Simulation summary

According to PBE, RhMn in Pm-3m (remark: not the ground state) has a ρ of 9.378 g/cc, an average nearest-neighbour interatomic distance of 2.628 Å, an a-axis lattice constant of 3.035 Å and a mean bond length between the Rh site and its 12 nearest neighbours of 2.764 Å. As measured, it has a = 3.051 Å (β (CsCl type), quenched from 900/550 °C).
According to PBEsol, HfTlAlAs2 in P-4m2, no. 115 has a ρ of 7.137 g/cc, an average nearest-neighbour interatomic distance of 2.725 Å, an a-axis lattice constant of 4.056 Å, a c-axis lattice parameter of 7.915 Å and a mean bond length between the Hf site and its 8 nearest neighbours of 2.758 Å.
According to r2SCAN, Ag3Zn3Ga2 in Pmm2, no. 25 has a ρ of 8.563 g/cc, an average nearest-neighbour interatomic distance of 2.728 Å, an a-axis lattice constant of 4.835 Å, a lattice parameter b of 5.575 Å, a c-axis lattice parameter of 4.742 Å and a mean bond length between the Ga site and its 12 nearest neighbours of 2.830 Å.
At the r2SCAN level, HfGeSiO6 in P2 shows a ρ of 3.864 g/cc, an average nearest-neighbour interatomic distance of 1.689 Å, an a-axis lattice constant of 5.314 Å, a lattice parameter b of 6.090 Å, a c-axis lattice parameter of 5.606 Å and a conventional-cell β of 117.3 degrees.